Calculated properties

HSE06@PBE predicts that a freestanding sheet of lead tin oxide (Pb2SnO3) in P2_1/m (2 layers) has an electron affinity of 2.51 eV.